amorphous InGaZnO4 of low density (5.24 g/cm³), O atom (bonded to 1 Ga and 2 Zn; to 2 Ga and 2 Zn without the defect; 1.70 Å from the defect) at an O vacancy holding one H (charge +1; as H on metal; the missing O was bonded to 1 Ga and 2 Zn; nearest metals Ga at 1.9 Å, Zn at 2.1 Å, Zn at 2.2 Å, Zn at 3.0 Å and Ga at 3.0 Å); r²SCAN (remark: such values missed their lab check; a learned potential made the glass; includes a lasting rearrangement of the glass; the sign means little, as η is near 1); NQCC C_Q for ¹⁷O: 4.32 MHz; asymmetry ηQ of the quadrupole coupling tensor: 0.94